Calculated properties

EV93 gives calcium magnesium gold phosphide (Ca3Mg2Au2P4) in P-3m1, trigonal a computed band gap of 0.00 eV.